{"formula": "InGaZnO₄ in a low-density amorphous state at 4.75 g/cm³", "case": "Zn atom (neighbours O at 1.84, 1.85 and 1.93 Å; nearest metal In at 2.95 Å; 3.83 Å from the defect) at interstitial H (charge +1; as a hydroxyl; nearest metals In at 2.6 Å, In at 2.6 Å, Zn at 3.7 Å, Zn at 3.7 Å and Zn at 3.8 Å)", "xc": "r²SCAN", "remark": "not checked against measurements; a learned potential made the glass; without the cell's charged background, about 0.2 eV higher per unit of positive charge; with the core hole its sign may differ", "initial-state Zn 1s core-level shift (CLS) from the mean Zn binding energy in the defect-free film [eV]": 0.81, "initial-state Zn 1s core-level shift (CLS) from the same atom's binding energy in the pristine structure [eV]": 0.71}
{"formula": "amorphous mixed oxide of indium, gallium and zinc in the atomic proportions 1:1:2", "case": "Zn atom (neighbours O at 1.95, 1.98 and 2.07 Å; H at 1.58 Å; nearest metal Zn at 2.81 Å; 1.58 Å from the defect) at an O vacancy holding one H (charge -1; as H on metal; the missing O was bonded to 1 In and 2 Zn; nearest metals Zn at 1.6 Å, Zn at 1.9 Å, In at 2.0 Å, Zn at 3.0 Å and Zn at 3.1 Å)", "xc": "r²SCAN", "remark": "not checked against measurements; a learned potential made the glass; it may ionize in a larger cell; metals trap two of the electrons, and in HSE06 such forms are almost never as stable as charge +1; without the cell's charged background, about 0.2 eV higher per unit of positive charge; with the core hole its sign may differ", "initial-state Zn 1s core-level shift (CLS) from the mean Zn binding energy in the defect-free film [eV]": 0.60, "initial-state Zn 1s core-level shift (CLS) from the same atom's binding energy in the pristine structure [eV]": 0.38}
{"formula": "amorphous In-Zn mixed oxide with a molar In-to-Zn ratio of 1:5", "case": "Zn atom (bonded to 4 O; 2.59 Å from the defect) (the lower in shift of 2 such) at interstitial H (charge -1; as a hydroxyl; nearest metals Zn at 2.3 Å, Zn at 2.3 Å, In at 2.5 Å, Zn at 2.6 Å and Zn at 2.6 Å)", "xc": "r²SCAN", "remark": "not checked against measurements; a learned potential made the glass; it may ionize in a larger cell; metals trap two of the electrons, and in HSE06 such forms are almost never as stable as charge +1; includes a lasting rearrangement of the glass; without the cell's charged background, about 0.2 eV higher per unit of positive charge; with the core hole its sign may differ", "initial-state Zn 1s core-level shift (CLS) from the mean Zn binding energy in the defect-free film [eV]": -0.12, "initial-state Zn 1s core-level shift (CLS) from the same atom's binding energy in the pristine structure [eV]": -0.33}
{"formula": "amorphous Ga-Zn mixed oxide with a molar Ga-to-Zn ratio of 1:5", "case": "Zn atom (bonded to 4 O; 3.72 Å from the defect) (the higher in shift of 2 such) at an O vacancy holding two H (charge +2; as one H on metal and a hydroxyl; the missing O was bonded to 2 Ga and 1 Zn; nearest metals Ga at 1.4 Å, Zn at 1.9 Å, Ga at 2.3 Å, Zn at 3.6 Å and Zn at 3.6 Å)", "xc": "r²SCAN", "remark": "not checked against measurements; a learned potential made the glass; includes a lasting rearrangement of the glass; without the cell's charged background, about 0.2 eV higher per unit of positive charge; with the core hole its sign may differ", "initial-state Zn 1s core-level shift (CLS) from the mean Zn binding energy in the defect-free film [eV]": 0.09, "initial-state Zn 1s core-level shift (CLS) from the same atom's binding energy in the pristine structure [eV]": -0.07}
{"formula": "amorphous mixed oxide of indium, gallium and zinc in the atomic proportions 5:1:6", "case": "Zn atom (bonded to 4 O; to 5 O without the defect; 2.42 Å from the defect) at an O vacancy (charge +2; the missing O was bonded to 1 In and 3 Zn; nearest metals Zn at 1.8 Å, Zn at 2.4 Å, Zn at 2.5 Å, Zn at 2.9 Å and In at 3.2 Å)", "xc": "r²SCAN", "remark": "not checked against measurements; a learned potential made the glass; without the cell's charged background, about 0.2 eV higher per unit of positive charge; with the core hole its sign may differ", "initial-state Zn 1s core-level shift (CLS) from the mean Zn binding energy in the defect-free film [eV]": 0.12, "initial-state Zn 1s core-level shift (CLS) from the same atom's binding energy in the pristine structure [eV]": -0.10}
{"formula": "amorphous mixed oxide of indium, gallium and zinc in the atomic proportions 4:2:3", "case": "Zn atom (bonded to 3 O and 1 H; to 4 O without the defect; 2.04 Å from the defect) at an O vacancy holding one H (charge -1; as H on metal; the missing O was bonded to 1 In, 1 Ga and 2 Zn; nearest metals Ga at 1.7 Å, Zn at 2.1 Å, In at 2.5 Å, Zn at 2.9 Å and Zn at 3.5 Å)", "xc": "r²SCAN", "remark": "not checked against measurements; a learned potential made the glass; it may ionize in a larger cell; metals trap two of the electrons, and in HSE06 such forms are almost never as stable as charge +1; without the cell's charged background, about 0.2 eV higher per unit of positive charge; with the core hole its sign may differ", "initial-state Zn 1s core-level shift (CLS) from the mean Zn binding energy in the defect-free film [eV]": 1.03, "initial-state Zn 1s core-level shift (CLS) from the same atom's binding energy in the pristine structure [eV]": 0.51}
{"formula": "amorphous mixed oxide of indium, gallium and zinc in the atomic proportions 1:3:2", "case": "Zn atom (bonded to 4 O; 3.69 Å from the defect) at an O vacancy holding one H (charge +1; as H on metal; the missing O was bonded to 1 In, 1 Ga and 2 Zn; nearest metals Ga at 1.8 Å, Zn at 1.9 Å, In at 2.4 Å, Zn at 2.6 Å and Ga at 3.6 Å)", "xc": "r²SCAN", "remark": "not checked against measurements; a learned potential made the glass; without the cell's charged background, about 0.2 eV higher per unit of positive charge; with the core hole its sign may differ", "initial-state Zn 1s core-level shift (CLS) from the mean Zn binding energy in the defect-free film [eV]": 0.20, "initial-state Zn 1s core-level shift (CLS) from the same atom's binding energy in the pristine structure [eV]": 0.06}
{"formula": "amorphous In-Zn mixed oxide with a molar In-to-Zn ratio of 1:3", "case": "Zn atom (bonded to 5 O; 3.78 Å from the defect) at interstitial H (charge -1; as a hydroxyl; nearest metals Zn at 2.2 Å, Zn at 2.3 Å, Zn at 2.4 Å, Zn at 2.6 Å and In at 2.8 Å)", "xc": "r²SCAN", "remark": "not checked against measurements; a learned potential made the glass; it may ionize in a larger cell; metals trap two of the electrons, and in HSE06 such forms are almost never as stable as charge +1; without the cell's charged background, about 0.2 eV higher per unit of positive charge; with the core hole its sign may differ", "initial-state Zn 1s core-level shift (CLS) from the mean Zn binding energy in the defect-free film [eV]": 0.25, "initial-state Zn 1s core-level shift (CLS) from the same atom's binding energy in the pristine structure [eV]": -0.05}